Calculated properties

Compound  Space group  System  Functional  Result
alpha-O2Pt  No. 164  at 300 K  r2SCAN+rVV10  median speed (heat carriers along the best direction) 3.5 km/s; median lifetime (heat carriers along the best direction) 64 ps
strontium aluminum phosphide Sr3AlP3  No. 62  at 300 K  r2SCAN+rVV10  median speed (heat carriers along the worst direction) 2.2 km/s; median lifetime (heat carriers along the worst direction) 18 ps
InLiO6Si2 clinopyroxene  -  at 600 K  r2SCAN  median speed (heat carriers along the best direction) 2.9 km/s; median lifetime (heat carriers along the best direction) 2.0 ps
AuAsO2  C2  at 300 K  r2SCAN+rVV10  median speed (heat carriers along the best direction) 1.5 km/s; median lifetime (heat carriers along the best direction) 10 ps